Calculations on monoclinic Zn3Ag2F8 (space group C2/m) with DFT (r2SCAN) yield a me* of 0.50 m_e.

Calculations on PbFeGe3O7(OH)2·H2O (space group P21/m) with r2SCAN+U yield a me* of 0.78 m_e.

Calculations on monoclinic ordered Cs1.5Rb0.5AuBi (space group Pm) with r2SCAN+rVV10 yield a me* of 0.31 m_e.

Calculations on hilgardite-3A (Ca2B5O9Cl·H2O) (space group P1) with DFT (r2SCAN) yield a me* of 0.61 m_e.

Calculations on hexagonal GaCoNd3S7 (space group P63) with DFT (r2SCAN) yield a me* of 10.00 m_e.

With r2SCAN+rVV10, we obtain for ZnSiSb2 (space group I-42d) a me* of 0.24 m_e.

Calculations on orthorhombic InAsO4 (space group Cmcm) with DFT (r2SCAN) yield a me* of 0.31 m_e.

With r2SCAN+rVV10, we obtain for orthorhombic PdAg2Br2Cl2 (space group Cmce) a me* of 2.60 m_e.

Calculations on rhombohedral V3Ti2NaO12 (space group R-3c) with DFT (r2SCAN) yield a me* of 2.00 m_e.

With r2SCAN+rVV10, we obtain for rhombohedral ZrHo3K3Se8 (space group R-3m) a me* of 0.81 m_e.

Calculations on cubic YbAgCs2Cl6 (space group Fm-3m) with r2SCAN+rVV10 yield a me* of 6.90 m_e.

With r2SCAN+rVV10, we obtain for 2H-NbS2 (space group P63/mmc) a me* of 2.60 m_e.